{"formula": "quartz (O₂Si)", "sg": "P3₂21", "case": "O-Zr pair (Oᵢ–Zr(Si)), spin-polarized, total moment 2 μB at charge state +2 and 1 μB at charge state +1", "xc": "r²SCAN", "remark": "it has rearranged away from the named sites; one vibration describes it poorly; from an extrapolated curve; such values missed their lab check", "Huang Rhys factor (charge +2, from the geometry of charge +1)": 62}